Crystal & Case & Functional & Remark & Result \\
\hline
In-Ga-O in the amorphous phase (In:Ga at. ratio 1:2) & O atom (bonded to 1 In and 2 Ga; 3.32 Å from the defect) at an O vacancy (charge 0; the missing O was bonded to 3 In and 1 Ga; nearest metals Ga at 1.8 Å, In at 2.0 Å, In at 2.0 Å, In at 2.8 Å and In at 3.6 Å) & LAK on r2SCAN geometries & such values missed their lab check; a learned potential made the glass & ¹⁷O quadrupolar coupling constant C_Q 3.84 MHz \\
In-Zn-O in the amorphous phase (In:Zn at. ratio 1:1) & O atom (bonded to 1 In and 3 Zn; 3.17 Å from the defect) at an O vacancy (charge 0; the missing O was bonded to 1 In and 3 Zn; nearest metals In at 1.9 Å, Zn at 2.0 Å, Zn at 2.3 Å, Zn at 2.4 Å and In at 2.9 Å) & LAK on r2SCAN geometries & such values missed their lab check; a learned potential made the glass; it may ionize in a larger cell & ¹⁷O quadrupolar coupling constant C_Q -1.52 MHz \\
non-crystalline Ga2O3 & O atom (neighbours Ga at 1.82 Å (which has 4 O), Ga at 1.86 Å (4 O), Ga at 2.13 Å (5 O); 3.87 Å from the defect) at an O vacancy holding one H (charge -1; as H on metal; the missing O was bonded to 3 Ga; nearest metals Ga at 1.7 Å, Ga at 1.9 Å, Ga at 2.1 Å, Ga at 3.1 Å and Ga at 3.3 Å) & HSE06 on r2SCAN geometries & such values missed their lab check; a learned potential made the glass; metals trap two of the electrons; includes a lasting rearrangement of the glass & ¹⁷O quadrupolar coupling constant C_Q 4.21 MHz; EFG asymmetry parameter η 0.83 \\
amorphous Ga-Zn oxide (Ga:Zn = 2:1) & O atom (bonded to 2 Ga and 1 Zn; 3.56 Å from the defect) at interstitial H (charge -1; as H on metal; nearest metals Ga at 1.6 Å, Ga at 2.7 Å, Zn at 2.8 Å, Zn at 3.0 Å and Ga at 3.0 Å) & LAK on r2SCAN geometries & such values missed their lab check; a learned potential made the glass; usually not the lowest form at this charge; includes a lasting rearrangement of the glass & ¹⁷O quadrupolar coupling constant C_Q 4.18 MHz \\
amorphous Ga-Zn oxide (Ga:Zn = 1:1) & O atom (bonded to 2 Ga and 1 Zn; to 1 Ga and 3 Zn without the defect; 1.56 Å from the defect) at an O vacancy (charge +2; the missing O was bonded to 2 Ga and 1 Zn; nearest metals Ga at 1.6 Å, Ga at 2.0 Å, Zn at 2.0 Å, Zn at 3.0 Å and Zn at 3.4 Å) & LAK on r2SCAN geometries & such values missed their lab check; a learned potential made the glass; includes a lasting rearrangement of the glass & ¹⁷O quadrupolar coupling constant C_Q 4.86 MHz \\
Ga-Zn-O in the amorphous phase (Ga:Zn at. ratio 5:1) & O atom (bonded to 2 Ga and 1 Zn; 2.69 Å from the defect) at an O vacancy holding one H (charge +1; as H on metal; the missing O was bonded to 2 Ga and 1 Zn; nearest metals Ga at 1.6 Å, Zn at 2.3 Å, Ga at 2.8 Å, Ga at 2.8 Å and Ga at 3.2 Å) & r2SCAN & such values missed their lab check; a learned potential made the glass & ¹⁷O quadrupolar coupling constant C_Q 4.80 MHz; EFG asymmetry parameter η 0.84 \\
a-In–Ga–Zn–O with cation ratio In:Ga:Zn = 2:1:3 & O atom (bonded to 4 Zn; 3.42 Å from the defect) at an O vacancy (charge 0; the missing O was bonded to 2 In and 2 Zn; nearest metals In at 1.3 Å, Zn at 2.1 Å, In at 2.4 Å, Zn at 3.1 Å and Zn at 3.1 Å) & HSE06 on r2SCAN geometries & such values missed their lab check; a learned potential made the glass & ¹⁷O quadrupolar coupling constant C_Q 2.43 MHz \\
amorphous InGaZnO4 & O atom (bonded to 2 Ga and 1 Zn; 2.58 Å from the defect) at an O vacancy (charge +2; the missing O was bonded to 1 In, 1 Ga and 2 Zn; nearest metals Zn at 2.2 Å, Zn at 2.4 Å, Ga at 2.5 Å, In at 2.6 Å and Ga at 3.5 Å) & r2SCAN & such values missed their lab check; a learned potential made the glass & ¹⁷O quadrupolar coupling constant C_Q 3.88 MHz; EFG asymmetry parameter η 0.59 \\
amorphous In-Zn oxide (In:Zn = 1:2) & O atom (bonded to 1 In and 3 Zn at 1.94 to 2.20 Å), defect-free, quenched sample 6 & HSE06 on r2SCAN geometries & such values missed their lab check; a learned potential made the glass & ¹⁷O quadrupolar coupling constant C_Q 1.82 MHz \\
In-Zn-O in the amorphous phase (In:Zn at. ratio 1:3) & O atom (bonded to 1 In and 3 Zn; 3.33 Å from the defect) at interstitial H (charge -1; as a hydroxyl; nearest metals In at 2.6 Å, Zn at 2.7 Å, In at 2.7 Å, Zn at 2.9 Å and Zn at 2.9 Å) & HSE06 on r2SCAN geometries & such values missed their lab check; a learned potential made the glass; it may ionize in a larger cell; metals trap two of the electrons, and in HSE06 such forms are almost never as stable as charge +1; includes a lasting rearrangement of the glass; the sign means little, as η is near 1 & ¹⁷O quadrupolar coupling constant C_Q 2.40 MHz \\
In-Ga-O in the amorphous phase (In:Ga at. ratio 1:1) & O atom (bonded to 3 In at 2.03 to 2.10 Å), defect-free, quenched sample 5 & HSE06 on r2SCAN geometries & such values missed their lab check; a learned potential made the glass & ¹⁷O quadrupolar coupling constant C_Q 4.67 MHz \\
Ga-Zn-O in the amorphous phase (Ga:Zn at. ratio 1:2) & O atom (bonded to 2 Ga and 1 Zn at 1.80 to 1.85 Å), defect-free, quenched sample 7 & HSE06 on r2SCAN geometries & such values missed their lab check; a learned potential made the glass & ¹⁷O quadrupolar coupling constant C_Q 5.23 MHz \\
In-Zn-O in the amorphous phase (In:Zn at. ratio 1:5) & O atom (bonded to 4 Zn at 1.95 to 2.07 Å), defect-free, quenched sample 6 & r2SCAN & such values missed their lab check; a learned potential made the glass & ¹⁷O quadrupolar coupling constant C_Q -4.28 MHz; EFG asymmetry parameter η 0.29 \\
amorphous Ga-Zn oxide (Ga:Zn = 1:5) & O atom (neighbours Zn at 1.98 Å (which has 4 O), Zn at 2.02 Å (4 O), Zn at 2.10 Å (3 O), Zn at 2.16 Å (4 O), Zn at 2.30 Å (4 O); 2.86 Å from the defect) at an O vacancy (charge 0; the missing O was bonded to 4 Zn; nearest metals Zn at 1.5 Å, Zn at 1.5 Å, Zn at 1.9 Å, Zn at 2.4 Å and Zn at 3.4 Å) & LAK on r2SCAN geometries & such values missed their lab check; a learned potential made the glass & ¹⁷O quadrupolar coupling constant C_Q -1.68 MHz; EFG asymmetry parameter η 0.68 \\
amorphous In-Ga-Zn oxide (In:Ga:Zn = 5:1:3) & O atom (bonded to 2 In and 2 Zn; 2.98 Å from the defect) at interstitial H (charge -1; as H on metal; nearest metals Zn at 1.7 Å, In at 1.9 Å, Zn at 2.6 Å, In at 3.2 Å and In at 3.3 Å) & r2SCAN & such values missed their lab check; a learned potential made the glass; usually not the lowest form at this charge; includes a lasting rearrangement of the glass & ¹⁷O quadrupolar coupling constant C_Q -2.33 MHz; EFG asymmetry parameter η 0.73 \\
a-In–Ga–Zn–O with cation ratio In:Ga:Zn = 3:2:1 & O atom (bonded to 2 In and 1 Ga; 2.87 Å from the defect) at an O vacancy with one H 2.8 Å away (charge -1; as H on metal; the missing O was bonded to 4 In; the metals nearest to the vacant site are In at 1.7 Å, In at 2.0 Å, In at 2.2 Å, In at 2.4 Å and Ga at 3.4 Å) & r2SCAN & such values missed their lab check; a learned potential made the glass; it may ionize in a larger cell; metals trap two of the electrons, and in HSE06 such forms are almost never as stable as charge +1 & ¹⁷O quadrupolar coupling constant C_Q 5.82 MHz; EFG asymmetry parameter η 0.26 \\